[optB88-vdW//rev-vdW-DF2] Mo(111) with adsorbed HCOOH (remark: the same calculation in rev-vdW-DF2 missed its lab check on binding energies): harmonic free energy of adsorption at 10 Pa and 200 °C = -0.52 eV, harmonic free energy of adsorption at 10 Pa and 300 °C = -0.27 eV, harmonic free energy of adsorption at 10 Pa and 400 °C = -0.01 eV
[optB88-vdW//rev-vdW-DF2] Rh(111) with adsorbed CH3NHCHCH2 (remark: the same calculation in rev-vdW-DF2 missed its lab check on binding energies): harmonic free energy of adsorption at 10 Pa and 200 °C = -0.55 eV, harmonic free energy of adsorption at 10 Pa and 300 °C = -0.26 eV, harmonic free energy of adsorption at 10 Pa and 400 °C = 0.02 eV
[optB88-vdW//rev-vdW-DF2] H2 adsorbed on Ru(10-15) (remark: the same calculation in rev-vdW-DF2 missed its lab check on binding energies): harmonic free energy of adsorption at 10 Pa and 200 °C = 0.36 eV, harmonic free energy of adsorption at 10 Pa and 300 °C = 0.54 eV, harmonic free energy of adsorption at 10 Pa and 400 °C = 0.73 eV
[rev-vdW-DF2] TiBr4 adsorbed on Si-terminated C54-TiSi2(111) (remark: this method missed its lab check on binding energies; some starts fell apart, so it may be short-lived): harmonic free energy of adsorption at 10 Pa and 200 °C = 0.32 eV, harmonic free energy of adsorption at 10 Pa and 300 °C = 0.58 eV, harmonic free energy of adsorption at 10 Pa and 400 °C = 0.84 eV